Simulation summary

With r2SCAN, we obtain for Ni2Pt4Al2H [#6] an atomic volume of 12.4 Å3/atom.
With HSE06+D3, we obtain for GaAl3As4 [#156] a formation enthalpy of -0.51 eV atom⁻¹.
With PBE, we obtain for the La2Co (0 0 1) surface [#58] (NM calculation) a γ_surf of 0.81 J m-2.
With r²SCAN+rVV10, we obtain for TlSc2InS4 [#187] a mass density of 4.93 g cm⁻³, an energy relative to competing phases of 36 meV atom⁻¹ and a cohesive energy of the solid of 4.76 eV atom⁻¹.
With r2SCAN, we obtain for He_i in NiCuAl4 [#123] an E_bind (single He interstitial) of -1.55 eV, a relaxation volume Ω_rel of an interstitial helium atom of 5.0 Å3 and a change in total magnetization of the cell upon insertion of one He atom of 0.00 μB.
Calculations on Ir2Ga3 [#164] with r2SCAN yield an atomic volume of 15.7 Å3/atom.
Calculations on the (112) surface of ZrIn3 [I4/mmm] with r²SCAN+rVV10 yield a γ_surf of 1.15 J m-2.
Calculations on BaRu2Sb2 [#139] with r²SCAN+rVV10 yield an atomic volume of 24.1 Å3/atom.
Calculations on N on O's site in K2NiF4-type Ca2SiO4 [I4/mmm] with r²SCAN, against HSE06's band edges yield a depth of the donor charge transition level from the CBM of 4.95 eV, an acceptor ionization energy of the dopant of 2.30 eV and a depth ΔE of the deepest defect level from the closer of Ec and Ev of 2.30 eV.
Calculations on a crystal of WS2 grown at anion share 0.1 and a temperature of 600 °C, with niobium doping of 10^19.8 per cm³ with VASP (PBEsol with hybrid band edges) yield a decimal logarithm of the hole number density per cubic centimetre of 18.65, an acceptor level above the valence band maximum of 0.186 eV and a chemical-potential supersaturation of 0.0977 eV.
With HSE06+D3, we obtain for PICl4 [#57] an atomic volume of 30.9 Å3/atom.
With PBE, we obtain for the rock-salt LaO (1 1 1) surface a γ_surf of 1.00 J m-2.